IrCoTiZr [F-43m] by r²SCAN (remark: metallic, and in good metals electrons carry most of the heat) → bulk over shear modulus 2.71, longitudinal sound speed 5.14 km/s, transverse sound speed 2.56 km/s, mean sound speed 2.87 km/s, Debye temperature 340 K, minimum lattice thermal conductivity 0.90 W/(m K)